Calculations on BaMgFe4O8 (P-31m) with HSE06 yield a net spin moment of 0.00 μB/atom.
With HSE06, we obtain for CuZnAuS2 (R3m) a calculated Eg^dir of 0.86 eV.
With r2SCAN+rVV10, we obtain for ScIrS3 (P21/m) a ΔEf of -1.28 eV atom⁻¹.
With r²SCAN, we obtain for the V8MoGe (10-3) surface (P2/m) a WF of 4.60 eV.
Calculations on the Ba2Fe2O5 (010) surface (P1) with r²SCAN (remark: may be polar) yield a γ_surf of 0.80 J m-2.
Calculations on Cu2Mn4WTe8 (P-42m) with HSE06 yield a calculated electronic band gap of 1.34 eV.
Calculations on Rb2GeF6 (P63mc) with r²SCAN yield a shear modulus of 12 GPa and a modulus of elasticity in tension of 32 GPa.
With GGA-PBEsol, we obtain for the V9InSn2 (010) surface (Cmcm) a γ_surf of 1.75 J m-2.
With r2SCAN+rVV10, we obtain for FePdSb6 (Pn-3) a density ρ of 7.61 g/cc, a decomposition energy (negative if stable) of -18 meV atom⁻¹, an atomization energy per atom of 3.42 eV atom⁻¹ and a N(EF) of 0.00 per eV per atom.
Calculations on Mo2CrB6 (R-3m) with r²SCAN yield a density ρ of 6.54 g/cc, a decomposition energy (negative if stable) of -6 meV atom⁻¹, an atomization energy per atom of 6.19 eV atom⁻¹ and a N(EF) of 0.20 per eV per atom.
With r²SCAN, we obtain for the Mn3Ir (010) surface (Cmcm) a γ_surf of 1.96 J m-2.
Calculations on GaBN2 (Pm) with r²SCAN yield a ΔEf of -0.84 eV atom⁻¹.
Calculations on LiMg2Fe3O4(BO3)2 (Pbam) with r2SCAN+U yield a density ρ of 3.94 g/cc and a decomposition energy (negative if stable) of 17 meV atom⁻¹.
Calculations on LaMoN3 (P4mm) with r²SCAN yield a net spin moment of 0.00 μB/atom.
Calculations on Rh2WO6 (P42/mnm) with HSEsol yield a net spin moment of 0.00 μB/atom.
Calculations on MnCr2O6 (P42/mnm) with r2SCAN+U yield a largest site-resolved magnetic moment of 2.70 μ_B, a saturation magnetic polarisation Js of 0.96 T, an abs(P(EF)) of 100 % and an energy of the lowest non-ferromagnetic order relative to the ferromagnetic state of 36 meV per magnetic atom.